monoclinic B2InN3 [Cm] by DFT-PBE → avg. distance from In to its 3 NNs 2.150 Å